DFT results

atomic F adsorbed on bare W(110), coverage 0.88 per nm² by r²SCAN+rVV10 -> closest bonding distance of adsorbate F to surface W 2.13 Å